compound; space group; case; functional; ionization energy [eV]; experiment
PtSnS4; P2/m; (100) surface; r2SCAN+rVV10; 6.44; -
GaTiTaO6 (110) surface; P42nm; -; r2SCAN; 7.94; -
SrBi2O4 (10-1) surface; C2/c; -; r2SCAN+rVV10; 5.28; -
ZnBeTe2; I-42d; (110) surface; r2SCAN; 5.48; -
In2GeS (010) surface; Pna21; -; r2SCAN; 5.04; -
PbS (010) surface; Cmcm; -; r2SCAN+rVV10; 4.57; PbS (Fm-3m): ionisation energy = 5 eV (photoemission threshold)
Ag2ZnGeS4 (110) surface; P-42m; -; r2SCAN; 6.20; -
Ba3Ga3N5 (10-1) surface; P-1; -; r2SCAN; 2.38; -
Na7Ge3Se7 (001) surface; P-1; -; r2SCAN+rVV10; 4.37; -
AgCd2GaSe2S2 (010) surface; Cm; -; r2SCAN+rVV10; 5.82; -
AlCl3; Fddd; (011) surface; r2SCAN; 8.65; -
Ba2ZrTe2Se2 (201) surface; Pbam; -; r2SCAN+rVV10; 4.48; -
Zn3AsI3; Pmm2; (010) surface; r2SCAN+rVV10; 6.47; -
Si2ON2 (100) surface; Imm2; -; r2SCAN; 6.74; -
SnGeO4 (010) surface; Cmmm; -; r2SCAN; 7.61; -
Tl2MgSe2 (0001) surface; R-3m; -; r2SCAN+rVV10; 4.09; -